Calculated properties

r²SCAN predicts that CdCuAgSiTe₄ [I-4] (carriers: holes, per-atom: 0.05) has a superconducting temperature with 0.05 holes per atom in r2SCAN of 0.0 K, a superconducting temperature by anisotropic theory with 0.05 holes per atom in r2SCAN of 0.0 K, an electron-phonon coupling λ with 0.05 holes per atom in r2SCAN of 0.193 and a logarithmic mean energy of the phonons that couple with 0.05 holes per atom in r2SCAN of 8.6 meV.
r²SCAN predicts that Hg₃TeS₂ [C2] (carriers: holes, per-atom: 0.05) has a superconducting temperature with 0.05 holes per atom in r2SCAN of 0.0 K, a superconducting temperature by anisotropic theory with 0.05 holes per atom in r2SCAN of 0.0 K, an electron-phonon coupling λ with 0.05 holes per atom in r2SCAN of 0.181 and a logarithmic mean energy of the phonons that couple with 0.05 holes per atom in r2SCAN of 5.3 meV.